Q: What does DFT (r2SCAN) give for TaNbCSi (R3m, No. 160)?
A: The formation energy from the elements is -0.4 eV atom⁻¹.

Task: estimate the DFT-PBE result for NbW2CN2 (Pm, No. 6).
Answer: formation energy from the elements -0.4 eV atom⁻¹

Task: estimate the LAK result for the lanthanum silver copper antimonide La2AgCuSb4 (P-4m2, No. 115) (remark: doubtful: it includes the strain energy of another functional's geometry).
Answer: formation energy from the elements -0.7 eV atom⁻¹

Q: What does optB88-vdW give for SbBAs2 (P-3m1, No. 164) (remark: doubtful: it includes the strain energy of another functional's geometry)?
A: The formation energy from the elements is 0.3 eV atom⁻¹.

Q: What does vdW-DF give for ordered W0.5Mo0.5Se2 (P-3m1, No. 164) (remark: doubtful: it includes the strain energy of another functional's geometry)?
A: The formation energy from the elements is -0.5 eV atom⁻¹.

Q: What does MACE-MPA-0 (machine-learned potential) give for SbVTe4 (P-6m2, No. 187) (remark: doubtful: it includes the strain energy of another functional's geometry)?
A: The formation energy from the elements is -0.1 eV atom⁻¹.

Task: estimate the PET-OMat-S (machine-learned potential) result for AgAu (R-3m).
Answer: formation energy from the elements -0.1 eV atom⁻¹
In the lab, Ag0.5Au0.5 (alloy, Fm-3m) shows a formation enthalpy of -0.0412 eV/atom (solid solution).

Task: estimate the DFT-PBEsol result for Zn3CTe (Pmmm, No. 47) (remark: doubtful: it includes the strain energy of another functional's geometry).
Answer: formation energy from the elements 0.4 eV atom⁻¹

Q: What does DFT-PBEsol give for ordered Ba0.5Sr0.5TiO3 (Fm-3m, No. 225)?
A: The formation energy from the elements is -3.2 eV atom⁻¹.

Task: estimate the SCAN result for ordered CdS0.5Se0.5 (Pm, No. 6) (remark: doubtful: it includes the strain energy of another functional's geometry).
Answer: formation energy from the elements -0.7 eV atom⁻¹

Task: estimate the SevenNet-l3i5 (machine-learned potential) result for ordered RuGe0.2Si0.8 (R-3m, No. 166).
Answer: formation energy from the elements -0.6 eV atom⁻¹

Task: estimate the DFT-PBE result for Co9Pd intermetallic (Amm2, No. 38).
Answer: formation energy from the elements 0.0 eV atom⁻¹